Simulation summary

rVV10 run on 1T-vanadium disulfide (space group P3̄m1, no. 164), Fe_V defect, 11.1% Fe finished: electronic density of states near the Fermi level (within about 0.4 eV) = 0.583 states/eV per atom, spin polarization near the Fermi level = 12.22 %, net μ_spin per cell = 2.999 μ_B, maximum atom-resolved spin moment = 0.502 μ_B
PBEsol run on Mg₃Al₁₃ (space group Amm2, no. 38), Cd_Mg defect (next to 10 Al and 2 Mg), 1 in 6 finished: electronic density of states near the Fermi level (within about 0.4 eV) = 0.358 states/eV per atom
r2SCAN+SOC run on Cu2RuPtZn (space group C2) finished: electronic density of states near the Fermi level (within about 0.4 eV) = 0.810 states/eV per atom
PBEsol run on MgNi2P2 (space group I4/mmm), Cu substituting for Ni, 1 in 10 finished: electronic density of states near the Fermi level (within about 0.4 eV) = 0.388 states/eV per atom
r2SCAN+SOC run on Ag₄Zn₂Al (space group Cmmm, no. 65), Sn_Al defect, 1 in 4 finished: electronic density of states near the Fermi level (within about 0.4 eV) = 0.262 states/eV per atom
PBEsol run on Ti₂CSi (space group P6₃/mmc, no. 194), Sn_Si defect, 1 in 8 finished: electronic density of states near the Fermi level (within about 0.4 eV) = 0.373 states/eV per atom
PBEsol run on ScIr2Ga4 (space group R-3m), Sn substituting for Ga (10-fold site), 1 in 16 finished: electronic density of states near the Fermi level (within about 0.4 eV) = 0.440 states/eV per atom
r²SCAN run on Hf₂NbTe₆, V_Te⁰ defect (next to 3 Hf) in a sheet, 27-atom cell finished: electronic density of states near the Fermi level (within about 0.4 eV) = 0.363 states/eV per atom
MS1 run on Si8Ge5Sn3 (space group Cm) finished: electronic density of states near the Fermi level (within about 0.4 eV) = 0.074 states/eV per atom
r²SCAN run on MgZr₃C₂ (space group P6₃/mmc, no. 194), B_C defect, 1 in 12 finished: electronic density of states near the Fermi level (within about 0.4 eV) = 0.533 states/eV per atom
LDA run on MgCu₅ (space group F4̄3m, no. 216), Mg_Cu⁰ defect (6-fold site), 48-atom cell finished: electronic density of states near the Fermi level (within about 0.4 eV) = 0.351 states/eV per atom
r²SCAN run on Nb3WMo6 (space group P21/m) finished: electronic density of states near the Fermi level (within about 0.4 eV) = 0.498 states/eV per atom
HISS run on Ti₂Co₃Ge (space group P6₃/mmc, no. 194), As_Ge defect, 1 in 6 finished: electronic density of states near the Fermi level (within about 0.4 eV) = 0.519 states/eV per atom
vdW-DF-cx run on Ca₃Pd₄Bi₂ (space group C2/m, no. 12), V_Pd⁰ defect (9-fold site), 36-atom cell finished: electronic density of states near the Fermi level (within about 0.4 eV) = 0.341 states/eV per atom
HSE06 run on L11 PtCu (space group R-3m), Mo substituting for Cu, 1 in 16 finished: electronic density of states near the Fermi level (within about 0.4 eV) = 0.415 states/eV per atom
r2SCAN-L run on Sn2Ge3C (space group Cm) finished: electronic density of states near the Fermi level (within about 0.4 eV) = 0.147 states/eV per atom
r²SCAN run on MgV₅Ru₆ (space group Immm, no. 71) finished: electronic density of states near the Fermi level (within about 0.4 eV) = 1.062 states/eV per atom
r²SCAN run on Mn₃Co₄Pt (space group P4mm, no. 99) finished: electronic density of states near the Fermi level (within about 0.4 eV) = 0.855 states/eV per atom, spin polarization near the Fermi level = -13.34 %, maximum atom-resolved spin moment = 3.278 μ_B
BEEF-vdW run on Co5Cu2Al7 (space group P4/mmm), Zn substituting for Al (site 1 of 4), 14.3% Zn finished: electronic density of states near the Fermi level (within about 0.4 eV) = 0.418 states/eV per atom
r2SCAN+rVV10 run on NbVF₆ (space group Fm3̄m, no. 225), Zr_Nb defect, 1 in 4 (remark: not the ground state) finished: electronic density of states near the Fermi level (within about 0.4 eV) = 0.482 states/eV per atom, spin polarization near the Fermi level = -18.14 %, net μ_spin per cell = 8.902 μ_B, maximum atom-resolved spin moment = 2.313 μ_B
PBEsol run on CaLa₂CrO₆ (space group R3̄, no. 148), N_O defect, 1 in 18 finished: electronic density of states near the Fermi level (within about 0.4 eV) = 0.288 states/eV per atom, spin polarization near the Fermi level = 99.99 %, net μ_spin per cell = 5 μ_B, maximum atom-resolved spin moment = 1.768 μ_B
r²SCAN run on Ti₄InGeN₂ (space group P6̄m2, no. 187), S_N defect, 1 in 8 finished: electronic density of states near the Fermi level (within about 0.4 eV) = 0.583 states/eV per atom
r²SCAN run on Ca2Pd3AgAs4 (space group P-4m2), neutral As-on-Ca antisite, 40-atom cell finished: electronic density of states near the Fermi level (within about 0.4 eV) = 0.339 states/eV per atom
r2SCAN+rVV10 run on RhCoRu2Ni2 (space group Cm) finished: electronic density of states near the Fermi level (within about 0.4 eV) = 1.165 states/eV per atom, spin polarization near the Fermi level = -10.34 %, maximum atom-resolved spin moment = 2.033 μ_B
MS-B86bl run on Au₆Si (space group P4/mmm, no. 123), Pt_Au defect (site 2 of 3), 1 in 24 finished: electronic density of states near the Fermi level (within about 0.4 eV) = 0.347 states/eV per atom
BEEF-vdW run on Ba₂CuO₃ (space group Immm, no. 71), Sb_Cu defect, 1 in 5 (remark: doubtful: the average over energy may be far from the value at the Fermi level itself, and can even change the other way) finished: electronic density of states near the Fermi level (within about 0.4 eV) = 0.123 states/eV per atom
r2SCAN+rVV10 run on BaTiBi₃ (space group P6₃/mmc, no. 194) finished: electronic density of states near the Fermi level (within about 0.4 eV) = 0.583 states/eV per atom
PBEsol run on Ba₂La₂CuAgO₈ (space group Amm2, no. 38) (remark: doubtful: it relaxed to a cell whose proportions differ from the given one's by over 8%) finished: electronic density of states near the Fermi level (within about 0.4 eV) = 0.248 states/eV per atom, mixing enthalpy with respect to I4mm BaLaCuO₄ and I4mm BaLaAgO₄ = -6.235 meV/atom
r2SCAN+D3(BJ) run on PdTe₄ (space group Pmna, no. 53) finished: electronic density of states near the Fermi level (within about 0.4 eV) = 0.469 states/eV per atom
r²SCAN run on CuSnSb2 (space group I-42d), neutral Cu vacancy, 32-atom cell finished: electronic density of states near the Fermi level (within about 0.4 eV) = 0.489 states/eV per atom
HSE06 run on Ba₅SbP₂ (space group Fmmm, no. 69), V_Sb⁰ defect, 32-atom cell finished: electronic density of states near the Fermi level (within about 0.4 eV) = 0.450 states/eV per atom
HISS run on LaHfNbN3 (space group P21/m) finished: electronic density of states near the Fermi level (within about 0.4 eV) = 0.238 states/eV per atom